## CsSnH [Ama2]
DFT (PBEsol) results
average electron effective mass: 0.36 m₀

## HfPb2GeO8 [Cmm2]
vdW-DF-cx results
average electron effective mass: 0.19 m₀

## PbSnSe2 [P4/mmm], (001)-plane biaxial strain: +0.8%
sX-LDA results
average volume per atom: 27.7 Å³/atom

## SrCaMgGa [F-43m]
HSE06 hybrid DFT results
elastic constant C44: 28.74 GPa
Poisson's ratio (Hill): 0.224
aggregate compressional wave velocity V_P: 4.152 km s⁻¹
transverse wave speed c_T in a polycrystalline solid: 2.475 km s⁻¹
Debye temperature derived from elastic moduli: 262.9 K

## Ag3NiIn2 [Pm]
DFT-LDA results
average volume per atom: 16.6 Å³/atom

## ZnAl [R-3m]
WC results
electronic DOS in a window of about ±0.2 eV centered on the Fermi energy: 0.331 states/eV per atom

## CaScCu2Ga2 [P-3m1]
HSE12 results
electronic DOS in a window of about ±0.2 eV centered on the Fermi energy: 0.323 states/eV per atom
isotropic shear modulus μ (Hill approximation): 45.56 GPa
VRH-averaged elastic modulus E: 111.0 GPa
elastic constant C11: 175.2 GPa
elastic constant C12: 47.29 GPa
elastic constant C13: 18.53 GPa

## Rh5InAl4 [P4/mmm]
DFT-LDA results
electronic DOS in a window of about ±0.2 eV centered on the Fermi energy: 0.275 states/eV per atom

## Ru3ZnSiGe [I4/mmm]
BEEF-vdW results
electronic DOS in a window of about ±0.4 eV centered on the Fermi energy: 0.647 states/eV per atom

## AuCu6Ge [P-6m2]
DFT (PBEsol) results
remark: without LO-TO splitting
highest Γ-point phonon frequency: 232 cm^-1

## Zr6PdSb [Pm-3], in the Ti6PdSb lattice
r2SCAN meta-GGA results
intrinsic resistivity at 300 K: 31.7 micro-ohm cm

## CsPbBiI6 [P312]
DFT-LDA results
remark: doubtful: it relaxed to a cell whose proportions differ from the given one's by over 8%
calculated direct gap E_g,dir: 2.165 eV